Computed values

[r2SCAN+rVV10//rev-vdW-DF2] AlCl3 adsorbed on Al/Ni-terminated NiAl(110) precovered with 1.2 iPr-dad per nm², 1.64 nm² cell, iPr-dad: 1,4-diisopropyl-1,4-diazabutadiene (remark: the same calculation in rev-vdW-DF2 missed its lab check on clean surfaces): adsorption energy (negative if bound) = -2.24 eV
[PW6B95-D3(BJ)//ωB97X-D3(BJ)] gas-phase abstraction Pt(CH3)3Cp + O → Pt(CH2)(CH3)2Cp + OH (remark: the same calculation in ωB97M-V missed its lab check on activation energies; the saddle lies below the separated products): activation enthalpy at 298 K (from separated reactants, triplet path) = -12.6 kJ/mol
[r²SCAN] amorphous gallium-zinc oxide (2:1 Ga:Zn), O atom (bonded to 3 Ga and 1 Zn; 3.14 Å from the defect) at an O vacancy holding one H (charge -1; as H on metal; the missing O was bonded to 3 Ga; nearest metals Ga at 1.2 Å, Ga at 1.8 Å, Ga at 2.8 Å, Ga at 2.9 Å and Zn at 3.5 Å) (remark: such values missed their lab check; a learned potential made the glass; metals trap two of the electrons; the sign means little, as η is near 1): quadrupole coupling C_Q of ¹⁷O = 2.89 MHz, field-gradient asymmetry η = 0.95
[G0W0@ωB97X-D3(BJ)//ωB97X-D3(BJ)] gaseous Ru(NMe2)2, name: bis(dimethylamido)ruthenium (remark: not checked against measurements): binding energy of occupied level 13 (counted from the highest, with levels of like energy grouped) = 13.6 eV, binding energy of occupied level 14 (counted from the highest, with levels of like energy grouped) = 14.9 eV, binding energy of occupied level 15 (counted from the highest, with levels of like energy grouped) = 15.2 eV, binding energy of occupied level 16 (counted from the highest, with levels of like energy grouped) = 15.5 eV, binding energy of occupied level 17 (counted from the highest, with levels of like energy grouped) = 19.7 eV, binding energy of occupied level 18 (counted from the highest, with levels of like energy grouped) = 22.6 eV
[rev-vdW-DF2] SiO2(101) (α-cristobalite, 4.9 single silanols/nm²), band of the O-H stretch of weakly hydrogen-bonded OH bonded to Si (the lower in wavenumber of 2 such; one mode per cell) at the reacting site before the step O-SiMe3* + AlMe2(OiPr) → O-AlMe(OiPr)* + SiMe4 (earlier: SiMe3(NMe2) binds at O-H and loses NMe2 as HNMe2), slab model with a cell area of 1.6 nm² (remark: not checked against measurements): infrared intensity (per cell, field normal to the surface) = 16 km/mol
[RPBE//rev-vdW-DF2] OC(O)CFO/Ir(100) (remark: the same calculation in rev-vdW-DF2 missed its lab check): formation energy (against H2O(g), CH4(g), HF(g) and H2(g)) = 4.92 eV
[optB88-vdW//rev-vdW-DF2] reaction (EtCp)* → cyclo[C(CH2CH2)CHCHCHCH]* + H* on Al/Ru-terminated RuAl(110) (remark: not checked against measurements): reaction energy (each species adsorbed separately) = -0.11 eV
[r2SCAN ΔSCF on r2SCAN+rVV10 geometries] amorphous HfO2 with 6.7 OH per nm², surface Hf atom (bonded to 6 O, and to O of the adsorbate; 3.1 Å below the adsorbate-free surface's top heavy atom) beside the adsorbed product of the step O-H* + AlMe2(OiPr) → O-AlMe(OiPr)* + CH4, coverage 0.84 per nm² (remark: its lab check passed, but had no case like this; one small patch, and a learned potential made the glass; the product may have lower forms; less sure for a transition metal in a compound): core-level Hf 4f7/2 binding-energy shift (relative to the substrate's own line) = 0.57 eV, initial-state part of the Hf 4f7/2 shift (relative to the substrate's own line) = 0.49 eV, final-state (screening) part of the Hf 4f7/2 shift (relative to the substrate's own line) = 0.08 eV
[ωB97X-D3(BJ)] ligand-exchange intermediate for WOCl4(g) + In(CH3)3(g) → WO(CH3)Cl3(g) + In(CH3)2Cl(g), on the singlet surface, new bonds made with the old ones still present: In-Cl distance (bond that the reaction forms) = 2.54 Å, In-Cl Mayer bond order (bond that the reaction forms) = 0.38
[HSE06 on r2SCAN geometries] amorphous indium-gallium oxide (3:1 In:Ga), O atom (bonded to 3 In; 2.73 Å from the defect) at an O vacancy holding one H (charge -1; as H on metal; the missing O was bonded to 3 In and 1 Ga; nearest metals Ga at 1.7 Å, In at 1.9 Å, In at 2.4 Å, In at 2.5 Å and In at 3.6 Å) (remark: such values missed their lab check; a learned potential made the glass; it may ionize in a larger cell; metals trap two of the electrons, and in HSE06 such forms are almost never as stable as charge +1): quadrupole coupling C_Q of ¹⁷O = 4.25 MHz
[RPBE//rev-vdW-DF2] CH2CCHN(ads) → CH2CCN(ads) + H(ads) on Al/Cu-terminated θ-CuAl2(101) (remark: not checked against measurements; the surface itself rearranges): reaction energy (each species adsorbed separately) = 0.37 eV
[PBE0-D3(BJ)/SMD//B3LYP-D4] the aqueous cleavage of the Mo-O bond of MoO2(OH)-OMoO2OH (a cluster model of MoO3) by acetic acid, 3 further explicit waters, etchant at 1 mol/L, a path on which the metal first binds the new group (remark: this method missed its lab check; includes the metal's uptake of water; the metal may hold too few waters; forms with a further bridge, which can be much lower, were left out): Gibbs energy of the third intermediate relative to the separated reactants (with the bond whole and a new group other than water on the metal, 25 °C) = 36.1 kJ/mol, Gibbs energy of the product complex relative to the separated reactants (25 °C) = 22.8 kJ/mol
[LC-ωPBE-D3(BJ)/SMD//B3LYP-D4] aqueous scission of the silicon–oxygen bond in Si(OH)F2-OSiH3 (a molecular model for SiO2) by H3PO4 in the presence of H3O⁺, 3 additional explicit water molecules, 1 M preassociated etchant, associative pathway (remark: this method missed its lab check): Gibbs energy of the product complex relative to the separated reactants (25 °C) = 45.7 kJ/mol
[r2SCAN+rVV10] initially bare rutile SnO2(110), after replacing 1.6 O per nm² by S, reaction O(surface) + H2S(g) → S(surface) + H2O(g), 1.29 nm² cell (remark: not checked against measurements; sensitive to the slab's thickness): mean reaction energy (from zero up to this coverage) = -0.67 eV, mean reaction energy (from 0.8 per nm² up to this coverage) = -0.64 eV
[r2SCAN molecular dynamics] HCl-treated Si(110) (starting termination of one H per top Si, uptake of 4.8 HCl per nm²), recoil ejection of H from the surface, single trajectory, H bonded to 1 surface Si atom and 0.81 Å lower than the highest atom, given 4.299 eV of kinetic energy along the outward normal, 1.25 nm² supercell, T = 0 K: magnetic moment within the H's atomic spheres (at 1.92 fs) = 0.00 μB, magnetic moment within the H's atomic spheres (at 4.11 fs) = 0.00 μB, magnetic moment within the H's atomic spheres (at 6.99 fs) = 0.24 μB, magnetic moment within the H's atomic spheres (at 11.06 fs) = 0.34 μB, magnetic moment within the H's atomic spheres (at 18.39 fs) = 0.37 μB, magnetic moment within the H's atomic spheres (at 25.87 fs) = 0.38 μB
[PBE0-D3(BJ)/SMD//B3LYP-D4] oxidation reaction of GeH(SiH3)(OH)-SiH3 (cluster representation of SiGe) at its Ge–Si bond with the aqueous H2O2/F⁻ system, multi-step oxidation pathway, 3 extra explicit waters, 1 mol L⁻¹ pre-associated etchant (remark: this method missed its lab check; ωB97M-V's barriers for Ge and SiGe are far above those from measured etch rates): Gibbs energy barrier at 25 °C (largest rise from the reactants or any minimum reached first) = 82.9 kJ/mol, log10 of the Eyring rate per bond in s⁻¹ (25 °C, 1 mol/L of preassociated etchant) = -1.7